Crystal, Symmetry, Method, Largest local d moment surviving at long times in the paramagnet [Bohr magnetons], Largest instantaneous d-shell magnetic moment [Bohr magnetons]
tetragonal Fe7Co, I4/mmm, PBEsol+DMFT, 2.028, 2.472
tetragonal MnN, I4/mmm, PBEsol+DMFT, 3.273, 3.530